DFT results

Ta2AlC (space group P6_3/mmc), Ti_i migration | RPBE on r2SCAN geometries (remark: not checked against measurements; a lower, disordered structure isn't counted; a lower resting form isn't counted) | migration energy in the (001) plane: 0.99 eV | solution energy at the highest saddle point, relative to bulk Ti: 3.38 eV
Ni3Si (space group Pm-3m), silver diffusion via vacancies, substitutional on the Ni site, paired with V_Ni | PBEsol on r2SCAN geometries (remark: not checked against measurements; an upper bound; activation energies built on it missed their lab check) | 3D migration barrier: 1.26 eV | peak energy of the highest impurity–vacancy exchange step, measured from the most strongly bound impurity–vacancy pair: 0.53 eV
diffusion of the interstitial F along the coincidence interface of Al3Sc(111) with O-terminated α-quartz SiO2(0001), coincidence-site match of 3:4 surface cells, θ = 30°, SiO2 strain 1.7%, 1.7% | RPBE (remark: the same calculation in r2SCAN missed its lab check; an idealized interface; a lower structure may exist) | migration energy along [10-1]: 1.96 eV | migration energy along [-12-1]: 1.96 eV | lowest activation energy for migration along the boundary minus that in the bulk: 1.47 eV | migration barrier in the easiest direction minus the bulk's, plus the segregation energy: -1.84 eV
CoSi2 (space group Fm-3m), indium diffusion via vacancies, substitutional on the Si site, paired with V_Si | RPBE on r2SCAN geometries (remark: not checked against measurements; activation energies built on it missed their lab check) | migration energy in the (1-11) plane: 1.53 eV | upper-bound activation energy for migration in three dimensions: 1.53 eV | peak energy of the highest impurity–vacancy exchange step, measured from the most strongly bound impurity–vacancy pair: 1.57 eV
Ti3SiC2 (space group P6_3/mmc), Ga_i migration | r2SCAN meta-GGA (remark: not checked against measurements) | migration energy in the (001) plane: 0.24 eV | upper-bound activation energy for migration in three dimensions: 8.87 eV | solution energy at the highest saddle point, relative to bulk Ga: 1.30 eV
Ta5N6 (space group P6_3/mcm), Re_i migration | PBEsol on r2SCAN geometries (remark: not checked against measurements; a lower path may be missing; may be a little too low, as the path may rely on the cell's periodic images) | migration energy in the (001) plane: 3.88 eV | upper-bound activation energy for migration in three dimensions: 5.73 eV | solution energy at the highest saddle point, relative to bulk Re: 8.06 eV
diffusion of the pair of substitutional Mn and a vacancy on Ti sites in bulk C54 TiSi2 | RPBE (remark: not checked against measurements) | migration activation energy: 3.81 eV
diffusion of the interstitial C along the Σ7 (321)[-111] symmetric tilt grain boundary in CsCl-type NiAl | r2SCAN meta-GGA (remark: not checked against measurements) | migration energy along [-111]: 1.10 eV | migration energy along [1-45]: 2.29 eV | lowest activation energy for migration along the boundary minus that in the bulk: 0.67 eV | migration barrier in the easiest direction minus the bulk's, plus the segregation energy: -1.16 eV